formula, symmetry, case, method, remark, substitution energy E_sub [eV]
kesterite Cu2ZnSiSe4, -, "substitutional aluminum on the zinc site (Al(Zn)), substituted fraction x = 1/4", r2SCAN+D3(BJ)-ATM, -, 1.12
Heusler LiAg2In, Fm-3m, "Lu substituting for Ag, 1 in 16", vdW-DF-C09, doubtful: it includes the strain energy of another functional's geometry, 0.52
MgZn2O3, Pmm2, "substitutional yttrium on the magnesium site (Y(Mg)), substituted fraction x = 1/8", SevenNet-0 (machine-learned potential), -, -0.90
Cd3Hg3Se2Te4, P1, "Sb substituting for Se (site 1 of 2), 1 in 4", PET-OMat-S (machine-learned potential), -, 1.48
In2Ga2Se3Te, P3m1, "Bi substituting for Te, 1 in 4", PET-OMat-S+D3(BJ) (machine-learned potential), -, 1.15
HfNbCN, P3m1, "substitutional sulfur on the nitrogen site (S(N)), substituted fraction x = 1/9", SevenNet-l3i5 (machine-learned potential), -, 1.56
BN, P-6m2, "substitutional tin on the boron site (Sn(B)) (site 1 of 2), substituted fraction x = 1/18", rev-vdW-DF2, -, 6.77
TiSnSe4, P3m1, "substitutional antimony on the selenium site (Sb(Se)) (site 3 of 4), substituted fraction x = 1/16", r2SCAN+D3(BJ), doubtful, 1.99